Simulation summary

Experimentally, In0.5Ga0.5As (alloy, F-43m) has a band gap of 0.72 eV (polycrystal, 300 K, direct, n = 5e16 to 2.5e18 cm-3, photoconductivity). Calculations on CuAu-I ordered In0.5Ga0.5As [No. 115] with HSE yield a calculated direct band gap of 0.672 eV.
Calculations on ordered Al0.75Ga0.25Sb0.5As0.5 [No. 35] with GGA-PBE yield a calculated direct band gap of 0.528 eV.